Simulation summary

GGA-PBEsol run on cobalt monoboride (I4_1/amd) finished: DOS within ~0.2 eV of EF = 0.714 states/eV per atom
r2SCAN-L run on Ti2Al5 (C2/m), (100) face, thickness t = 17.0 Å finished: DOS within ~0.2 eV of EF = 0.726 states/eV per atom
BEEF-vdW run on AuInBi (R-3m) finished: DOS within ~0.2 eV of EF = 0.379 states/eV per atom
r2SCAN+SOC run on Ba2Ga3Si (P-6m2), (11-20) face, thickness t = 4.3 Å finished: DOS within ~0.2 eV of EF = 0.721 states/eV per atom
HSE run on Fe2C, (010) film, about 10 Å thick, with Mn for the outermost Fe finished: DOS within ~0.2 eV of EF = 0.156 states/eV per atom, spin polarisation near the Fermi level = -7.11 %, largest local spin magnetic moment μ_spin = 3.853 μB
HSE03 run on AgInBi (F-43m) (remark: doubtful) finished: DOS within ~0.2 eV of EF = 0.546 states/eV per atom, average vF = 8.896 10⁵ m/s
r2SCAN-L run on Ag2GaAl6 (C2/m), (100) face, thickness t = 12.7 Å finished: DOS within ~0.2 eV of EF = 0.442 states/eV per atom
WC run on FeB2, (10-10) film, about 10 Å thick, with Ru for the outermost Fe finished: DOS within ~0.2 eV of EF = 0.366 states/eV per atom
r2SCAN+SOC run on IrAg2CuAl4 (P3m1), (11-20) face, thickness t = 6.3 Å (remark: doubtful: the cells may differ in a second way, such as a distortion that only some of them made, so their differences needn't come from the stated change) finished: DOS within ~0.2 eV of EF = 0.437 states/eV per atom
r²SCAN run on La2NiGa10 (I4/mmm), (101) face, thickness t = 12.7 Å finished: DOS within ~0.2 eV of EF = 0.287 states/eV per atom
TASK run on MgLaAu2Zn2 (P-3m1), (10-10) face, thickness t = 15.5 Å finished: DOS within ~0.2 eV of EF = 0.528 states/eV per atom
DFT-LDA run on LaRuSn3 (I4mm), (100) face, thickness t = 7.1 Å finished: DOS within ~0.2 eV of EF = 0.773 states/eV per atom
DFT-LDA run on Sr2PtSn6 (P-3m1) finished: DOS within ~0.2 eV of EF = 0.463 states/eV per atom
r2SCAN+rVV10 run on HfCoSi2 (Cmcm), (001) face, thickness t = 13.6 Å finished: DOS within ~0.2 eV of EF = 0.454 states/eV per atom
r2SCAN+rVV10 run on La6PtZn5 (Cmmm), (100) face, thickness t = 7.8 Å finished: DOS within ~0.2 eV of EF = 0.867 states/eV per atom
GGA-PBEsol run on MgRh4Se8 (F-43m), (001) face, thickness t = 5.2 Å finished: DOS within ~0.2 eV of EF = 0.710 states/eV per atom